Computed values

tetragonal Ta (tantalum) (space group P4_2/mnm, #136), Mn(i) defect; DFT-r2SCAN; Bader charge of Mn: -1.18 e; magnetic moment of Mn: 0 μB; relaxation volume: 12.7 Å³; shortest Mn-Ta distance: 2.16 Å
alpha-cristobalite SiO2 (101) surface carrying 4.9 × 10¹⁴ single silanols/cm², band of the Si-O stretch of OH bonded to Si (mixed with the motion of the slab's own bonds; bend of OH bonded to Si; the higher in wavenumber of 2 such; 2 modes per cell) at the reacting site after the step O-H* + SiMe2(NMe2)2 → O-SiMe2(NMe2)* + HNMe2, cell area 1.6 nm²; DFT-PBEsol (remark: not checked against measurements; the product may have lower forms; rough, from few k-points); infrared intensity (per cell, summed over both in-plane directions): 240 km/mol
elementary step CH2CHCH* → C2H2* + CH2* on CoSi2(110) with mixed Co/Si termination; rev-vdW-DF2 (remark: this method missed its lab check); activation barrier from the adsorbed reactant: 1.23 eV
bare Co(0001) slab, surface Co atom (bonded to H and 9 Co; level with the adsorbate-free surface's top heavy atom; one of 3 alike) beside reacted HI (split into I (on Co) and H (on Co)), at a coverage of 1.19/nm²; r²SCAN ΔSCF on r²SCAN+rVV10 geometries (remark: its lab check passed, but had no case like this; its calibration, in a metal, may not carry over; other products may be lower; about the mean of a spin-split line); core-level Co 2p3/2 binding energy (from the Fermi level, calibrated to one measured line): 778.35 eV
amorphous In-Ga-Zn-O (In:Ga:Zn = 3:2:1), O atom (bonded to 1 In, 1 Ga and 1 Zn at 1.85 to 2.17 Å), quenched structure 4, no defects; LAK on r²SCAN geometries (remark: such values missed their lab check; a learned potential made the glass); quadrupole coupling C_Q of ¹⁷O: 5.23 MHz
O-doped 3C-SiC (F-43m) with 6.25% of the Si sites substituted (3.0×10²¹ cm⁻³), periodic neutral dopants on C2v sites, pristine r2SCAN cell, no SOC; HSE06 on r²SCAN geometries (remark: not checked against measurements); computed band gap of the undoped host: 2.223 eV
Ca-doped GaAs (F-43m, 3.4×10²⁰ cm⁻³, 1.56% of Ga sites substituted), periodic dopants in charge state q = 0, undoped lattice parameters from r2SCAN, w/o SOC; LAK on r²SCAN geometries (remark: not checked against measurements); number of free holes per dopant: 1
the reactant complex of the gas-phase protolysis InCl3 + CH3C(O)OH → In(CH3C(O)O)Cl2 + HCl, singlet; ωB97X-D3(BJ); entropy at 298 K and 1 bar relative to the separated reactants: -155.7 J/(mol K); total Hirshfeld charge on the first reactant's atoms: -0.19 e
bixbyite In2O3 (space group Ia-3), interstitial F next to interstitial H, net spin 1 μB at charge +1 and 0 μB at charge 0; HSE06 + one-dimensional multiphonon theory (remark: the host also self-traps holes; from an extrapolated curve; such values missed their lab check badly, and real capture can be far faster); direct multiphonon capture cross-section at 300 K (hole capture at charge 0): 3.3e-16 cm²; direct multiphonon capture cross-section at 150 K (hole capture at charge 0): 1.4e-16 cm²; direct multiphonon capture cross-section at 450 K (hole capture at charge 0): 4.9e-16 cm²; direct multiphonon capture coefficient at 300 K (hole capture at charge 0): 1.7e-09 cm³/s; activation energy of the capture cross-section near 300 K (hole capture at charge 0): 0.03 eV
theta-Al2O3 (space group C2/m), F on O's site next to interstitial H, charge +1, spin 1/2, on the O site with 3 Al at a mean 1.83 Å, about C1 symmetry, nucleus: Al with 3 O at 1.73 to 1.77 Å, 1 F at 1.86 Å and 1 H at 1.98 Å, 1.98 Å from the atom with the most spin; DFT-HSE06 (remark: this charge is never the stable one); quadrupole coupling eQVzz/h of ²⁷Al: 14.0 MHz; field-gradient asymmetry η: 0.27; net spin on the atom (in its Voronoi cell): 0.046 electrons; net s spin on the atom (in its PAW sphere): 0.006 electrons; net p spin on the atom (in its PAW sphere): 0.020 electrons; net d spin on the atom (in its PAW sphere): 0.014 electrons
a bilayer of α-In2Se3-type In2Te3 (fourfold side down) in AbBcA AcCbA stacking, sites lettered from the bottom, anions in capitals; DFT (LDA) (remark: not checked against measurements; rough, as the gap is nearly or fully closed; a layer's own planes slip at some shifts, so it may keep its form only by symmetry); energy relative to AbBcA BaAcB stacking: 121.72 meV per unit cell; interlayer spacing between the facing atomic planes: 4.028 Å; electrostatic potential step (vacuum above minus below): -1474.2 mV
amorphous In-Ga-Zn-O (In:Ga:Zn = 2:1:2), O atom (bonded to 1 In and 3 Zn; 3.45 Å from the defect) at interstitial H (charge -1; as a hydroxyl; nearest metals Zn at 2.5 Å, In at 2.8 Å, In at 3.0 Å, In at 3.1 Å and Zn at 3.2 Å); DFT-r2SCAN (remark: not checked against measurements; a learned potential made the glass; metals trap two of the electrons, and in HSE06 such forms are almost never as stable as charge +1; without the cell's charged background, about 0.2 eV higher per unit of positive charge; with the core hole its sign may differ); initial-state O 1s binding-energy shift (relative to its element's mean in the defect-free film): 0.29 eV; initial-state O 1s binding-energy shift (relative to the same atom without the defect): -0.19 eV
ZnS (wurtzite), Mg content 41.7% of cation sites, cell and ions relaxed to zero stress, one Zn28Mg20S48 SQS cell, single ferroelectric domain; DFT (LDA) (remark: not checked against measurements); piezoelectric constant e33: 0.42 C/m²; piezoelectric constant e31: -0.23 C/m²; piezoelectric constant e15: -0.17 C/m²; piezoelectric constant e31,f of a clamped film: -0.40 C/m²
monoclinic HfO2 (space group P21/c), Al on Hf's site next to Ta on Hf's site, in its lowest form at each charge; DFT-r2SCAN (remark: not checked against measurements); lowest principal value of the elastic dipole (positive if it expands the crystal) (charge 0): -19.0 eV; middle principal value of the elastic dipole (positive if it expands the crystal) (charge 0): -10.8 eV; highest principal value of the elastic dipole (positive if it expands the crystal) (charge 0): -5.2 eV
near-interface Si-O bond (regular, non-defective) in the SiO2/GaN(1-100) stack, 1.3 Å into the amorphous SiO2 from interface 1, total charge 0, reaction: among the atoms of Si-O + a free H atom, a step that forms O-H; r²SCAN+rVV10 (remark: one path at one site in one model; a more direct path may be much lower; not checked against measurements); forward barrier: 0.91 eV
amorphous Ga-Zn oxide (Ga:Zn = 2:1), O atom (bonded to 2 Ga and 2 Zn; 2.80 Å from the defect) at an O vacancy (charge 0; the missing O was bonded to 2 Ga and 1 Zn; nearest metals Ga at 1.4 Å, Ga at 1.5 Å, Zn at 2.1 Å, Zn at 3.1 Å and Ga at 3.1 Å); LAK on r²SCAN geometries (remark: such values missed their lab check; a learned potential made the glass; the sign means little, as η is near 1); quadrupole coupling C_Q of ¹⁷O: 3.46 MHz
amorphous In-Ga-Zn-O (In:Ga:Zn = 10:1:1), H atom (of a hydroxyl; nearest O at 0.992 and 1.71 Å; its O has Ga at 1.94 Å (which has 5 O), In at 2.31 Å (4 O), In at 2.52 Å (6 O)) at interstitial H (charge -1; as a hydroxyl; nearest metals Ga at 2.5 Å, In at 2.7 Å, In at 2.9 Å, In at 2.9 Å and In at 2.9 Å); HSE06 on r²SCAN geometries (remark: such values missed their lab check, which had only other elements; a learned potential made the glass; metals trap two of the electrons, and in HSE06 such forms are almost never as stable as charge +1); quadrupole coupling C_Q of ²H: 0.212 MHz; field-gradient asymmetry η: 0.06
gaseous Zn(Me-amd), name: (N,N'-dimethylacetamidinato)zinc; binary-encounter-Bethe (BEB) theory on G0W0 levels//ωB97X-D3(BJ) (remark: not checked against measurements); electron energy at the peak of the ionization cross section: 78 eV
aqueous [Ta(C4H3O6)(OH)4]²⁻, distorted octahedral, singlet, ligand bound by 1 alcohol O and 1 carboxyl O, protonated at alcohol O; ligand, in any protonation state: L-tartrate; B3LYP-D4/C-PCM with no outer waters; bond length from Ta to the ligand's alcohol O: 1.982 Å; bond length from Ta to the ligand's carboxyl O: 2.176 Å; shortest bond length from Ta to hydroxide: 1.950 Å; longest bond length from Ta to hydroxide: 1.989 Å
rock salt AlN with In on 16.7% of the cation sites and Y on 16.7% of the cation sites, stress-free, one quasi-random Al32In8Y8N48 cell; r²SCAN+rVV10; effective coordination number of Al: 5.2; mean bond length of Al: 2.048 Å; effective coordination number of Y: 5.8; mean bond length of Y: 2.309 Å; effective coordination number of In: 5.5; mean bond length of In: 2.239 Å
cristobalite-like germanium diselenide (space group I-42d, #122), Ta(i) defect; r²SCAN+rVV10 with HSE06 band edges (remark: a lower state may be missing; a charge may not be stable; a further charge may be stable); highest stable charge: 3 e; lowest stable charge: -3 e
cubic W (tungsten) (space group Pm-3n, #223), Br bound to a monovacancy, energetically most favorable W site, Br adjacent to 10 W; RPBE on rescaled r²SCAN geometries (remark: not checked against measurements); binding energy of interstitial Br to the vacancy (positive if they attract, without zero-point energy): 7.43 eV; binding energy of interstitial Br to the vacancy (positive if they attract, with zero-point energy from r2SCAN): 7.46 eV
initially bare Pd(111), after adsorbing 7.6 F per nm², removal of one surface atom as Pd(g), 0.79 nm² cell; rev-vdW-DF2//r²SCAN+rVV10 (remark: not checked against measurements; a rebuilt layer, which a real surface needn't reach; an upper bound; its electronic state is in doubt; r2SCAN+rVV10's magnetism here may be an artefact); removal energy (at the easiest site found, with any ligands taken from the surface): 4.36 eV
InGaZnO4 (space group P2/m), Hf on In's site next to a vacancy of Ga, with its cations ordered, on the In site with 6 O neighbours at a mean 2.19 Å, net spin 2 μB at charge 0 and 1 μB at charge -1; HISS (remark: one charge is never the lowest (negative U)); mass-weighted displacement ΔQ between the charge states (0/-1): 3.71 amu^½ Å; largest displacement of an atom between the charge states (0/-1): 0.26 Å